Simulation summary

formula, space group, method, result
La₂Zn₂SbAsO₂, P4mm, DFT-r2SCAN, mean phonon frequency (La) 127 cm-1; mean phonon frequency (Zn) 125 cm-1; mean phonon frequency (Sb) 113 cm-1; mean phonon frequency (As) 139 cm-1; mean phonon frequency (O) 352 cm-1
tungsten(IV) oxide, Fm3̄m, r2SCAN+U, mean phonon frequency (W) 187 cm-1; mean phonon frequency (O) 530 cm-1
Sr₅Si₂N₆, C2/c, DFT-r2SCAN, mean phonon frequency (Sr) 135 cm-1; mean phonon frequency (Si) 493 cm-1; mean phonon frequency (N) 473 cm-1
Sr2Mg2Sb3, C2/m, r2SCAN+rVV10, mean phonon frequency (Sr) 101 cm-1; mean phonon frequency (Mg) 216 cm-1; mean phonon frequency (Sb) 102 cm-1
Ca₃Mo₂Si₃O₁₂, Ia3̄d, r2SCAN+U, mean phonon frequency (Ca) 217 cm-1; mean phonon frequency (Mo) 235 cm-1; mean phonon frequency (Si) 578 cm-1; mean phonon frequency (O) 491 cm-1
AgScP2Se6, P-31c, r2SCAN+rVV10, mean phonon frequency (Ag) 39 cm-1; mean phonon frequency (Sc) 208 cm-1; mean phonon frequency (P) 377 cm-1; mean phonon frequency (Se) 138 cm-1
FeInF₆, R3̄, r2SCAN+U, mean phonon frequency (Fe) 283 cm-1; mean phonon frequency (In) 181 cm-1; mean phonon frequency (F) 295 cm-1
MnTiF₆·6H₂O, R3̄, r2SCAN+U+rVV10, mean phonon frequency (Mn) 177 cm-1; mean phonon frequency (Ti) 358 cm-1; mean phonon frequency (O) 381 cm-1; mean phonon frequency (H) 1674 cm-1; mean phonon frequency (F) 273 cm-1
Sr₂MgBiSb, Cmc2₁, r2SCAN+rVV10, mean phonon frequency (Sr) 101 cm-1; mean phonon frequency (Mg) 209 cm-1; mean phonon frequency (Bi) 74 cm-1; mean phonon frequency (Sb) 97 cm-1
triclinic nickel(II) metavanadate, -, r2SCAN+U, mean phonon frequency (Ni) 222 cm-1; mean phonon frequency (V) 376 cm-1; mean phonon frequency (O) 457 cm-1
tugtupite (Na₄BeAlSi₄O₁₂Cl), -, DFT-r2SCAN, mean phonon frequency (Na) 184 cm-1; mean phonon frequency (Be) 673 cm-1; mean phonon frequency (Al) 488 cm-1; mean phonon frequency (Si) 605 cm-1; mean phonon frequency (O) 521 cm-1; mean phonon frequency (Cl) 125 cm-1
V3WSe8, Cm, r2SCAN+rVV10, mean phonon frequency 191 cm-1; Debye temperature of the mean phonon frequency 367 K; widest phonon gap 11 cm-1; zero point energy 35.5 meV/atom; isochoric specific heat at 298 K 0.285 J/(g K)
potassium nitrite, P2₁/c, DFT-r2SCAN, mean phonon frequency (K) 118 cm-1; mean phonon frequency (N) 620 cm-1; mean phonon frequency (O) 388 cm-1
Cu₂ZnSnTe₂Se₂, Fmm2, r2SCAN+rVV10, mean phonon frequency 132 cm-1; Debye temperature of the mean phonon frequency 253 K; widest phonon gap 0 cm-1; zero point energy 24.5 meV/atom; isochoric specific heat at 298 K 0.265 J/(g K)
TiV₂O₇, Pa3̄, DFT-r2SCAN, mean phonon frequency (Ti) 268 cm-1; mean phonon frequency (V) 425 cm-1; mean phonon frequency (O) 404 cm-1
AgInGeSe₄, I4̄, r2SCAN+rVV10, mean phonon frequency (Ag) 77 cm-1; mean phonon frequency (In) 123 cm-1; mean phonon frequency (Ge) 198 cm-1; mean phonon frequency (Se) 146 cm-1
La2MnAgAs2O2, P-4m2, DFT-r2SCAN, mean phonon frequency (La) 126 cm-1; mean phonon frequency (Mn) 159 cm-1; mean phonon frequency (Ag) 100 cm-1; mean phonon frequency (As) 137 cm-1; mean phonon frequency (O) 354 cm-1
sulfur(VI) oxide, P2₁/c, r2SCAN+rVV10, mean phonon frequency (S) 638 cm-1; mean phonon frequency (O) 523 cm-1
FeGeF6, P-1, r2SCAN+U, mean phonon frequency (Fe) 211 cm-1; mean phonon frequency (Ge) 314 cm-1; mean phonon frequency (F) 328 cm-1
Ag2MnSnS4, I-4, DFT-r2SCAN, mean phonon frequency (Ag) 65 cm-1; mean phonon frequency (Mn) 158 cm-1; mean phonon frequency (Sn) 141 cm-1; mean phonon frequency (S) 242 cm-1
CrNbS₅, P2₁/m, r2SCAN+rVV10, mean phonon frequency (Cr) 204 cm-1; mean phonon frequency (Nb) 212 cm-1; mean phonon frequency (S) 270 cm-1
vacancy-ordered double perovskite Cs2TeBr6, Fm-3m, r2SCAN+rVV10, mean phonon frequency (Cs) 49 cm-1; mean phonon frequency (Te) 139 cm-1; mean phonon frequency (Br) 89 cm-1
ordered Mg₀.₂Cd₀.₈S, I4̄, r2SCAN+rVV10, mean phonon frequency (Mg) 262 cm-1; mean phonon frequency (Cd) 99 cm-1; mean phonon frequency (S) 250 cm-1
CsMnS₃, P1̄, r2SCAN+rVV10, mean phonon frequency (Cs) 57 cm-1; mean phonon frequency (Mn) 222 cm-1; mean phonon frequency (S) 212 cm-1